Calculated properties

- Zr(NMe2)4 adsorbed on dried amorphous SiO2, with strained, exposed Si and 1.4 free OH per nm², not dissociated, surface concentration 0.69E14 cm-2: RPBE-D3//r2SCAN+rVV10 (remark: the same calculation in r2SCAN+rVV10 missed its lab check; one small patch, and a learned potential made the glass; the surface is metastable, as it has a lower form) E_ads (negative for stable adsorption) -3.39 eV